Task: estimate the DFT-PBEsol result for SrSiSb [R3] (1.5 GPa).
Answer: cell volume per atom 28 Å3/atom

Q: What does DFT-r2SCAN give for Cd4S2SeTe [Cm] (-1% biaxial strain in the (001) plane)?
A: The electron effective mass is 0.12 m_0.

Q: What does optB88-vdW give for B2 ScAl [Pm3̄m]?
A: The cell volume per atom is 19 Å3/atom.

Task: estimate the SevenNet-l3i5 (machine-learned potential) result for NaLiTa₂O₆ [R3] (biaxial ε∥ = -1%, (101̄0) plane).
Answer: cell volume per atom 12 Å3/atom

Q: What does PBE+U give for Ba₂Hg₃Ni₇O₁₄ [C2/m]?
A: The cell volume per atom is 13 Å3/atom.

Task: estimate the DFT-r2SCAN result for RuCuAl2 [P4/mmm] (-3% biaxial strain in the (100) plane) (remark: without LO-TO splitting).
Answer: highest-frequency Γ mode without LO–TO splitting 455 cm⁻¹

Task: estimate the GLLB-SC result for Si2GeO6 [C2] (+1.5% uniaxial strain along [100]).
Answer: electron effective mass 0.60 m_0

Q: What does DFT-PBEsol give for CsKGe₂Cl₆ [P4/mmm] (3 GPa)?
A: The cell volume per atom is 25 Å3/atom.

Task: estimate the DFT-PBEsol result for HfMoO₅ [I4mm].
Answer: cell parameter a 5.255 Å, unit-cell edge length c 9.618 Å, mass per unit volume 4.432 g/cm^3 and average nearest-neighbor distance ⟨dNN⟩ 1.855 Å

Task: estimate the DFT-r2SCAN result for CoSi₂ [P6/mmm] (remark: doubtful: it includes the strain energy of another functional's geometry).
Answer: ΔHf 0.5 eV/atom
Experimentally, CoSi2 (Fm-3m) has a formation enthalpy of -102.9 kJ/mol.

Task: estimate the PET-MAD-S 1.6+D3(BJ) (machine-learned potential) result for wurtzite SiC (uniaxial strain ε = -1% along [11̄00]).
Answer: ΔE vs. the undeformed cell 1.366 meV per atom and uniaxial stress (+ tensile, − compressive) -4.350 GPa

Task: estimate the DFT-PBEsol result for AuCuNiSn [Pmn2₁] (uniaxial strain ε = +1% along [001]).
Answer: density of states within about 0.2 eV of the Fermi energy 0.458 states/eV per atom

Q: What does DFT (LDA) give for NbOI₂ [C2] (uniaxial strain ε = -3% along [001]) (remark: doubtful)?
A: The ΔE vs. the undeformed cell is 7.335 meV per atom and the uniaxial stress (+ tensile, − compressive) is -3.073 GPa.

Q: What does MACE-MPA-0+D3(BJ) (machine-learned potential) give for Sn₂LaTaO₆ [R3̄]?
A: The elastic constant C44 is 40.42 GPa.

Task: estimate the DFT (LDA) result for Y₃TiO₆ [P6̄2m].
Answer: density of states within about 0.2 eV of the Fermi energy 0.474 states/eV per atom, electron spin polarization in an energy window around EF 66.28 % and maximum site-projected spin moment 0.641 Bohr magnetons

Task: estimate the DFT-PBEsol result for MgAlSe₂I [P2/m].
Answer: calculated lowest direct bandgap 1.356 eV

Q: What does DFT-PBE give for PbMg₂SSe₂ [P3̄m1] (remark: without LO-TO splitting)?
A: The highest-frequency Γ mode without LO–TO splitting is 298 cm⁻¹.

Q: What does PET-OMAD-S (machine-learned potential) give for Ir₂Ni₂SiGe₃ [Pm] (biaxial ε∥ = +3%, (001) plane)?
A: The ΔE vs. the undeformed cell is 17.86 meV per atom and the average of the two in-plane principal stresses (tension taken as positive) is 6.610 GPa.

Task: estimate the DFT-r2SCAN result for MoRuN₂ [P3m1] (20 GPa).
Answer: density of states within about 0.2 eV of the Fermi energy 0.648 states/eV per atom

Q: What does DFT-PBEsol give for Ga4Al2N3P3 [P3m1] (+1% biaxial strain in the (0001) plane)?
A: The cell parameter a is 3.515 Å, the unit-cell edge length c is 17.22 Å, the mass per unit volume is 4.217 g/cm^3, the average nearest-neighbor distance ⟨dNN⟩ is 2.068 Å, the shortest bond length from Al to its first coordination sphere is 1.885 Å and the longest Al–neighbour distance in the first coordination sphere is 2.081 Å.

Task: estimate the MACE-MPA-0 (machine-learned potential) result for HgAlZr₂O₆ [Pmm2] (5 GPa).
Answer: cell volume per atom 14 Å3/atom

Q: What does DFT-PBEsol give for Ge₂HfSnO₆ [P4/mmm]?
A: The mass per unit volume is 6.796 g/cm^3, the average nearest-neighbor distance ⟨dNN⟩ is 2.173 Å, the cell parameter a is 4.049 Å, the unit-cell edge length c is 8.023 Å and the Ge-site bond length averaged over the 12 nearest neighbours is 2.855 Å.

Q: What does PET-OMat-S (machine-learned potential) give for TaNbCN [P3m1]?
A: The elastic constant C44 is 119.0 GPa.

Task: estimate the SCAN result for Pd2GeSi [P21/m] (on the lattice of Ni2GeSi).
Answer: density of states within about 0.2 eV of the Fermi energy 0.173 states/eV per atom